Computed values

[r2SCAN meta-GGA] MnPd7 (Fm-3m): permittivity at 633 nm (ε1) = -13, permittivity at 633 nm (ε2) = 15
[r2SCAN meta-GGA] AgTaF₆ (silver hexafluorotantalate) (R3̄, rhombohedral): bulk modulus = 11 GPa
[r2SCAN meta-GGA] CaMn₃P₂ (C2/m, monoclinic): states at the Fermi level per eV per atom of its element (Ca 3d) = 0.17, states at the Fermi level per eV per atom of its element (Mn 3d) = 0.40, states at the Fermi level per eV per atom of its element (P 3p) = 0.070
[HSE06 hybrid DFT] Ge(SO₄)₂ (germanium(IV) sulfate) (C2/m, monoclinic): computed band gap = 5.7 eV
[r2SCAN+U] LiAc3Cr2O9 (C2): formation energy = -3.1 eV/atom
[r2SCAN+U] LuCrO3 (Pnma): field gradient Vzz (Lu) = -19.0 ×10²¹ V/m², field gradient's asymmetry (Lu) = 0.54, quadrupole coupling size (Lu) = 1599 MHz, highest NQR line (Lu) = 332 MHz, field gradient Vzz (Cr) = 0.77 ×10²¹ V/m², field gradient's asymmetry (Cr) = 0.38
[r2SCAN meta-GGA] La₂Y (R3̄m, rhombohedral): magnetisation = 0.11 T, spin polarisation at Fermi level = 10 %
[r2SCAN meta-GGA] Cs3ErF6 (C2/m): distance to the next valence band = 0.02 eV
[r2SCAN+U] CsF₆FeTl₂ (P2₁/c, monoclinic): sizes of spin moments (with spin-orbit coupling, Fe) = 4.09 μB
[r2SCAN meta-GGA] AgGa₂LaRh (P4/nmm, tetragonal): shear modulus = 32.7 GPa, Young's modulus = 88.1 GPa, Poisson ratio = 0.35, density = 8.11 g/cm³, hydrostatic bulk modulus = 95.0 GPa, universal anisotropy index = 0.23
[r2SCAN+rVV10] Cl₅In₂MgRb (Immm, orthorhombic): volume = 29 Å³/atom
[HSE06 hybrid DFT] Ca2SiO4 (C2/c): computed band gap = 6.3 eV